First-principles data

Crystal; System; Method; Remark; Result
clean rutile TiO₂(110) surface; "N atom (in C2H6N; bonded to 2 C, and to Ti of the surface) of reacted Hf(NMe2)4 (split into C6H18HfN3 (on O and Ti) and C2H6N (on Ti)), adsorbed at a surface density of 0.87 × 10¹⁴ per cm²"; r²SCAN ΔSCF on r²SCAN+rVV10 geometries; "not checked against measurements; other products may be lower"; "core-level N 1s binding-energy shift (relative to N bonded to 2 C and Hf in gaseous Hf(NMe2)4) 0.73 eV; initial-state part of the N 1s shift (relative to N bonded to 2 C and Hf in gaseous Hf(NMe2)4) 2.41 eV; final-state (screening) part of the N 1s shift (relative to N bonded to 2 C and Hf in gaseous Hf(NMe2)4) -1.68 eV"
distorted cubic TaN(100) without adsorbates; N atom (bonded to 2 C and Si) of intact adsorbed SiH(NMe2)3, adsorbed at a surface density of 0.65 × 10¹⁴ per cm²; PBEsol ΔSCF on r²SCAN+rVV10 geometries; "not checked against measurements; the thin slab distorts; the surface is metastable, as it has a lower form; the slab is probably too thin, so it may be 0.4 eV off; the hole is probably overscreened in this small cell"; core-level N 1s binding-energy shift (relative to N bonded to 2 C and Si in gaseous SiH(NMe2)3, after adding the adsorbate-free surface's work function) -1.02 eV
bare NiSi(010), in the setting Pnma, whose b is the shortest axis; N atom (bonded to 2 C and Hf) of intact adsorbed Hf(NEtMe)4, coverage 0.44 per nm²; PBEsol ΔSCF on r²SCAN+rVV10 geometries; "not checked against measurements; the thin slab distorts; the surface is metastable, as it has a lower form; a charge-transfer final state, so the main line may lie higher"; core-level N 1s binding-energy shift (relative to N bonded to 2 C and Hf in gaseous Hf(NEtMe)4, after adding the adsorbate-free surface's work function) 0.54 eV
amorphous SiO₂ with 4.1 F atoms/nm²; N atom (bonded to 2 C and Mo, and to Si of the surface) of intact adsorbed Mo(NtBu)2(NMe2)2, adsorbed at a surface density of 0.69 × 10¹⁴ per cm²; r²SCAN ΔSCF on r²SCAN+rVV10 geometries; "not checked against measurements; one small patch, and a learned potential made the glass; the surface is metastable, as it has a lower form"; "core-level N 1s binding-energy shift (relative to N bonded to 2 C and Mo in gaseous Mo(NtBu)2(NMe2)2) 1.82 eV; initial-state part of the N 1s shift (relative to N bonded to 2 C and Mo in gaseous Mo(NtBu)2(NMe2)2) 2.12 eV; final-state (screening) part of the N 1s shift (relative to N bonded to 2 C and Mo in gaseous Mo(NtBu)2(NMe2)2) -0.30 eV"
bixbyite In₂O₃; gallium–nitrogen defect pair (Ga_In–N_O), charge +1, on the In site with 6 O at 2.13 to 2.23 Å, atom: N with 1 O at 1.56 Å, 1 Ga at 1.92 Å and 2 In at 2.36 to 2.38 Å, part of the defect; HSE06 ΔSCF on r²SCAN geometries; such values missed their lab check; core-level N 1s binding-energy shift (relative to N on O's site at charge -1) 3.07 eV
pseudomorphic Al₀.₂₅Ga₀.₇₅N layer on a GaN(0001) substrate; "N atom (bonded to 1 Al at 1.89 Å and 3 Ga at 1.93 to 1.98 Å; 3.2 Å from the defect's centre; 1.0 Å into the Al0.25Ga0.75N from the interface at the Ga face (0001) of GaN) at an N vacancy (charge -1; 1.0 Å into the Al0.25Ga0.75N from the interface at the Ga face (0001) of GaN) in a stack"; r²SCAN ΔSCF on HSE06 geometries; "atoms' shifts narrowly missed their lab check; one small model of the interface; the alloy is an ordered stand-in"; core-level N 1s binding-energy shift (relative to the same atom without the defect) -0.64 eV
hydroxyl-covered monoclinic ZrO₂(1̄11) with a bridging OH density of 4.5 × 10¹⁴ cm⁻²; "N atom (in C4H12N2Zr; bonded to 2 C and Zr; accepting an H bond from O) of the adsorbed product of the step O-H* + O-Zr(NMe2)3* → (O)2Zr(NMe2)2* + HNMe2 (earlier: Zr(NMe2)4 binds at O-H and loses NMe2 as HNMe2), adsorbed at a surface density of 0.75 × 10¹⁴ per cm²"; PBEsol ΔSCF on r²SCAN+rVV10 geometries; "not checked against measurements; the product may have lower forms"; core-level N 1s binding-energy shift (relative to N bonded to 2 C and Zr in gaseous Zr(NMe2)4) -0.49 eV
GaN; gallium-site scandium (Sc_Ga), charge 0, atom: N with 3 Ga at 1.93 to 1.94 Å and 1 Sc at 2.06 Å, 2.1 Å from the defect; HSE06 ΔSCF on r²SCAN geometries; such values missed their lab check; core-level N 1s binding-energy shift (relative to the perfect crystal) -0.40 eV
hydroxylated wurtzite ZnO(10-10), with 3.0 terminal OH, 3.0 bridging OH and 3.0 H2O per nm²; "N atom (in C4H13N2Si; bonded to 2 C and Si) of the adsorbed product of the step O-H* + SiH(NMe2)3 → O-SiH(NMe2)2* + HNMe2, coverage 0.75 per nm²"; PBEsol ΔSCF on r²SCAN+rVV10 geometries; "not checked against measurements; the product may have lower forms"; core-level N 1s binding-energy shift (relative to N bonded to 2 C and Si in gaseous SiH(NMe2)3) -0.60 eV
hydroxylated α-Al₂O₃(0001) slab carrying 15.3 bridging OH groups per square nanometer of surface; "N atom (in a molecule with no bond to the surface; bonded to H, N and C; donating an H bond to O) of intact adsorbed benzotriazole, adsorbed at a surface density of 0.73 × 10¹⁴ per cm²"; PBEsol ΔSCF on r²SCAN+rVV10 geometries; not checked against measurements; core-level N 1s binding-energy shift (relative to N bonded to H, C and N in gaseous benzotriazole) -1.80 eV
AlN; aluminum-site beryllium (Be_Al), charge -1, atom: N with 1 Be at 1.83 Å and 3 Al at 1.86 Å, 1.8 Å from the defect; PBEsol ΔSCF on r²SCAN geometries; such values missed their lab check; core-level N 1s binding-energy shift (relative to the perfect crystal) -0.95 eV
bare W(110); "N atom (in C2H6N; bonded to 2 C, and to 2 W of the surface) of the adsorbed product of the step Ta(NMe2)5 → Ta(NMe2)4* + NMe2*, coverage 0.88 per nm²"; PBEsol ΔSCF on r²SCAN+rVV10 geometries; "not checked against measurements; the product may have lower forms"; core-level N 1s binding-energy shift (relative to N bonded to 2 C and Ta in gaseous Ta(NMe2)5, a mean over 5 such atoms, after adding the adsorbate-free surface's work function) 0.82 eV
(0001) face of ruthenium with 25% of its hcp hollows filled by oxygen in a 2×2 superstructure; "N atom (in C4H11NSi; bonded to 2 C and Si, and to Ru of the surface) of reacted SiH3(NEt2) (split into C4H11NSi (on O and Ru) and 2 × H (on Ru)), adsorbed at a surface density of 0.99 × 10¹⁴ per cm²"; RPBE ΔSCF on r²SCAN+rVV10 geometries; "not checked against measurements; other products may be lower"; core-level N 1s binding-energy shift (relative to N bonded to 2 C and Si in gaseous SiH3(NEt2), after adding the adsorbate-free surface's work function) -0.31 eV
SiO₂/Si₃N₄; "N atom (bonded to 2 Si at 1.61 to 1.64 Å with an angle of 117°; 0.0 Å from the defect's centre; 4.4 Å into the amorphous Si3N4 from the interface) at an N dangling bond (backed by two Si) (charge -1; 4.4 Å into the amorphous Si3N4 from the interface) in a stack"; HSE06 ΔSCF; "atoms' shifts narrowly missed their lab check; one small model of the interface"; core-level N 1s binding-energy shift (relative to the mean line inside the amorphous Si3N4 without the defect) -2.62 eV
hexagonal BN; boron–silicon defect pair (B_N–Si_B), at the measured lattice, charge -1, atom: N with 2 B at 1.42 to 1.44 Å and 1 Si at 1.69 Å, 1.7 Å from the defect; HSE06 ΔSCF on r²SCAN geometries; such values missed their lab check; core-level N 1s binding-energy shift (relative to the perfect crystal) -1.19 eV
Al₂SiO₅ on (0001) GaN; "N atom (bonded to 1 H at 1.01 Å and 3 Ga at 1.95 to 1.96 Å; bonded to the added H; 6.4 Å into the GaN from the interface at the N face (000-1) of GaN) at interstitial H (charge +1; 5.4 Å into the GaN from the interface at the N face (000-1) of GaN) in a stack"; HSE06 ΔSCF; "atoms' shifts narrowly missed their lab check; one small model of the interface"; core-level N 1s binding-energy shift (relative to the mean line inside the GaN without the defect) 1.32 eV